Calculated properties

crystal & symmetry & case & theory & result \\
\hline
PdRu & P-3m1, no. 164 & 2:2 superlattice & r²SCAN & density 12.11 g/cm³; mean distance to the nearest neighbour 2.638 Å; lattice constant a 2.735 Å; lattice constant c 8.789 Å; mean distance from Ru to its 12 nearest neighbours 2.686 Å; mean distance from Pd to its 12 nearest neighbours 2.755 Å \\
Ti2MoCo & P4/mmm & - & PBEsol & density 7.423 g/cm³; mean distance to the nearest neighbour 2.616 Å; lattice constant a 3.043 Å; lattice constant c 6.053 Å; mean distance from Mo to its 8 nearest neighbours 2.662 Å \\
CaMgGeSiN4 & P1 & 2 + 2 superlattice & HSE06 & density 3.869 g/cm³; mean distance to the nearest neighbour 1.877 Å; lattice constant a 5.149 Å; lattice constant b 5.165 Å; lattice constant c 7.148 Å; mean distance from Ca to its 4 nearest neighbours 2.342 Å \\
MgZnO2 & P3m1 & 3 + 3 superlattice & HSE06 & density 4.253 g/cm³; mean distance to the nearest neighbour 1.974 Å; lattice constant a 3.264 Å; lattice constant c 15.45 Å; mean distance from Zn to its 4 nearest neighbours 1.983 Å; mean distance from Mg to its 4 nearest neighbours 1.972 Å \\
MgCdZnHgSe4 & Pm & 2 + 2 superlattice & HSE06 & density 5.549 g/cm³; mean distance to the nearest neighbour 2.553 Å; lattice constant a 8.487 Å; lattice constant b 4.234 Å; lattice constant c 11.97 Å; β of the conventional cell 90.09 ° \\
Be8CoIrAl2 & P-4m2 & 2 + 2 superlattice & HSE06 & density 5.790 g/cm³; mean distance to the nearest neighbour 2.223 Å; lattice constant a 4.246 Å; lattice constant c 12.00 Å; mean distance from Co to its 16 nearest neighbours 2.502 Å; mean distance from Ir to its 16 nearest neighbours 2.530 Å \\
AgInSTe & R3m, no. 160 & - & r²SCAN & density 5.392 g/cm³; mean distance to the nearest neighbour 2.631 Å; lattice constant a 4.374 Å; lattice constant c 21.32 Å; mean distance from S to its 4 nearest neighbours 2.643 Å \\
Fr2ZnCdAs2 & P-6m2 & 2 + 2 superlattice & r²SCAN & density 6.244 g/cm³; mean distance to the nearest neighbour 3.021 Å; lattice constant a 4.441 Å; lattice constant c 24.09 Å; mean distance from Zn to its 3 nearest neighbours 2.564 Å; mean distance from Cd to its 3 nearest neighbours 2.564 Å \\